Within r2SCAN+rVV10, a top Ga atom (originally bonded to 3 O) carrying 2 OiPr (the surface has 2 H on its O atoms) on bare beta-Ga2O3(010) (1.37 nm^2 surface supercell) (remark: a state may be metastable; the surface is metastable, as it has a lower form) is found to have an atomic charge of Ga from Bader analysis of 1.96 e, a total Bader charge of the ligands of -1.26 e, an outward displacement of the Ga atom of 0.31 angstrom, a shortest bond distance from the Ga atom to the surface of 1.82 angstrom and a remaining surface coordination of the Ga atom, ligands excluded of 2.

A top Ga atom (originally bonded to 6 F) carrying 3 HCOO (the surface has 3 F fewer) on GaF3(01-12) at its sixfold site (2.01 nm² cell) was studied in r2SCAN+rVV10 (remark: a state may be metastable), where its atomic charge of Ga from Bader analysis equals 2.18 e, its total Bader charge of the ligands equals -1.89 e, its outward displacement of the Ga atom equals -0.01 angstrom, its shortest bond distance from the Ga atom to the surface equals 1.87 angstrom and its remaining surface coordination of the Ga atom, ligands excluded equals 3.